Computed values

baddeleyite (zirconium oxide), O_i, charge +1, spin 1/2, about C1 symmetry, nucleus: Zr with 8 O at 2.05 to 2.79 Å, 2.79 Å from the atom with the most spin; PBEsol on HSE06 geometries (remark: this charge is never the stable one; the isotropic part lacks core polarization); axial ⁹¹Zr hyperfine coupling b (A∥ = a + 2b): -2.79 MHz